DFT results

Q: What does DFT-r2SCAN give for AgZnVO4 (Pc)?
A: The energy above the convex hull of competing phases is 26 meV atom⁻¹.

Task: estimate the DFT-r2SCAN result for tetragonal UPuO4 (P4/mmm, No. 123).
Answer: enthalpy of formation -3.65 eV per atom

Task: estimate the DFT-r2SCAN result for monoclinic SrCaBeZnSi2 (P2_1/m, No. 11) (nonmagnetic calculation).
Answer: enthalpy of formation -0.44 eV per atom

Task: estimate the DFT-PBE result for cubic HfTaMo4 (F-43m, No. 216).
Answer: bulk modulus 215 GPa

Q: What does DFT-HSE06 give for monoclinic NbBrF8 (C2, No. 5)?
A: The calculated smallest valence-to-conduction band separation at the same k-point is 5.42 eV.

Task: estimate the r2SCAN+U result for tetragonal Rb2CuMnF6 (I4/mmm, No. 139).
Answer: mass per unit volume 4.55 g/cc

Task: estimate the DFT-HSE06 result for RbPb2AuO4 (P4mm).
Answer: calculated electronic band gap 2.75 eV

Task: estimate the r2SCAN+rVV10 result for orthorhombic MgH2F4 (Fdd2, No. 43).
Answer: enthalpy of formation -2.60 eV per atom